Calculated properties

amorphous Si₃N₄ slab bearing 4.3 NH₂ and 4.3 NH per square nanometer of surface, etch step (*N)2SiF2 + H2O(g) → (*N)SiF2(OH) + *NH (H2O breaking the Si-N back bond; once the site has reacted with 1 HF), at the Si that starts bonded to F at 1.59, F at 1.60, N at 1.72 and N at 1.73 Å, whose 1.72 Å bond breaks, 1.16 nm² cell by r²SCAN+rVV10 (remark: not checked against measurements; one patch of a glass that a learned potential made; one site of one small amorphous model; the surface is metastable, as it has a lower form) -> reactant adsorption energy (negative if bound) -0.67 eV, relative energy of the product at the best site found (separated reactants as zero) -1.35 eV
Si(100)-(2×1):H with one H on each dimer atom, etch step Cl2(g) → Cl (on a further Si) + Cl (on the site's own Si and its neighbour Si), with the surface's Si-Si (the named bond) parted (the first reaction of Cl2 near the Si-Si dimer bond of (*Si)2(*SiH)SiCl), 1.18 nm² cell by HSE06-D3(BJ)//r²SCAN+rVV10 (remark: not checked against measurements) -> adsorption energy before reaction (negative if bound) -0.30 eV, E(product) − E(separated reactants) -1.59 eV